tetragonal silicon disulfide in I4̄2d; B1WC; calculated bandgap energy: 4.20 eV
GePb₈C in R3m; PBEsol; calculated bandgap energy: 0.00 eV
InAl₂N₃ in I4̄m2, at 20 GPa; AM05; calculated bandgap energy: 2.38 eV
CaZn3Au4 in P4/mmm; HSE06; calculated bandgap energy: 0.00 eV
HfAuAl in F4̄3m, -0.5% biaxial strain in the (001) plane; DD-r2SCANH; calculated bandgap energy: 0.97 eV
ZnTe in F-43m; HSE06; calculated bandgap energy: 2.24 eV [measured: band gap 2.26 eV (cubic, 300 K)]
YLuO₃ in Pnma; HISS; calculated bandgap energy: 7.00 eV
Rb₂V₂Br₃Cl₃ in Pm; HSE03 (remark: not the ground state); calculated bandgap energy: 2.98 eV
BaSr₂In₄O₉ in R32; revM06; calculated bandgap energy: 4.84 eV
spinel zinc gallate; DD-RSH-CAM; calculated bandgap energy: 5.77 eV
bismuth oxyselenide in I4/mmm, +3.6% shear strain between [100] and [001]; TASK; calculated bandgap energy: 1.43 eV
NaBiSe₂ in R3̄m, on the lattice of NaErSe2; HSE06; calculated bandgap energy: 1.74 eV
AlGeP in P3m1; r²SCAN; calculated bandgap energy: 0.98 eV
Ca₆SnO₈ in Fm3̄m, at 1.5 GPa; HSE06; calculated bandgap energy: 4.96 eV
1T-HfS2 in P-3m1, +0.75% biaxial strain in the (0001) plane; GW (G0W0@r2SCAN); calculated bandgap energy: 2.23 eV [measured: unstrained HfS2 (P-3m1): band gap 1.96 eV]
MgZrN₂ in I4₁/amd, -3% biaxial strain in the (001) plane, other dimensions held; r²SCAN; calculated bandgap energy: 0.96 eV
Ba₂HfOS₃ in Immm; PBEsol+U; calculated bandgap energy: 1.55 eV
Pd2CoAu in P4/mmm; PBEsol; calculated bandgap energy: 0.00 eV
B₂PAs in P4̄m2, -1.2% uniaxial strain along [100]; DSH; calculated bandgap energy: 1.66 eV
KPtO6I in P312, +0.75% biaxial strain in the (11-20) plane; HSE06; calculated bandgap energy: 3.86 eV
LuSF in Cmcm; HSE06; calculated bandgap energy: 3.43 eV
indium(III) phosphide, +1.8% shear strain between [001] and [110]; TM; calculated bandgap energy: 0.80 eV [measured: unstrained InP (F-43m): band gap 1.35 eV (300 K)]
double perovskite Ba₂LuSbO₆; PBEsol; calculated bandgap energy: 3.60 eV
Mg₂Zn₂SeTe₃ in P4̄m2; HSE06; calculated bandgap energy: 2.53 eV
AgGa₂PTe₂ in I4̄m2; HSE06; calculated bandgap energy: 0.96 eV
Sn₂GeSi in Pmm2; HSE06; calculated bandgap energy: 0.00 eV
Mo3S3Se2Te in Cm; GW (G0W0@r2SCAN); calculated bandgap energy: 1.24 eV
BiSb₃SeTe₅ in R3m; HSE06+D3(BJ); calculated bandgap energy: 0.43 eV
Cu3In3SeS5 in P31m; optB88-vdW; calculated bandgap energy: 0.00 eV
α-selenium(IV) oxide, -3% biaxial strain in the (001) plane; r2SCAN+D3(BJ); calculated bandgap energy: 3.94 eV
CuNb2Sb3 in P-4m2; TM; calculated bandgap energy: 0.00 eV
WV₃C₄ in Pmm2, on the lattice of WMo3C4; r²SCAN; calculated bandgap energy: 0.00 eV